Calculated properties

reaction of H2O2 with YCl2(H2O)–OY(OH)2(H2O) (model compound for Y2O3) in water that cleaves the Y–O linkage but not the reagent's O–O bond, 3 further explicit waters, etchant at 1 mol/L, a path on which the metal first binds the new group by ωB97M-V/SMD//B3LYP-D4 (remark: this method missed its lab check; a structure keeps a stray imaginary mode; includes the metal's uptake of water; the metal may hold too few waters; forms with a further bridge, which can be much lower, were left out) → electronic energy of the first intermediate relative to the separated reactants (with the bond whole and a new group other than water on the metal) -164.0 kJ/mol
aqueous SiF3-Ge(SiH3)3 + F⁻ reaction (Si–Ge cleavage, SiGe cluster model), 3 further explicit waters, etchant at 1 mol/L, associative path by ωB97M-V/SMD//B3LYP-D4 (remark: this method missed its lab check) → electronic energy of the first intermediate relative to the separated reactants (adduct) -100.4 kJ/mol, electronic energy of the second transition state relative to the separated reactants (Si-O forms) -84.7 kJ/mol, electronic energy of the second intermediate relative to the separated reactants (adduct) -105.5 kJ/mol, electronic energy of the third transition state relative to the separated reactants (Si-Ge breaks) -83.4 kJ/mol, electronic energy of the third intermediate relative to the separated reactants (with the bond broken and a new group on the center) -89.2 kJ/mol, electronic energy of the fourth transition state relative to the separated reactants (H transfer) -82.9 kJ/mol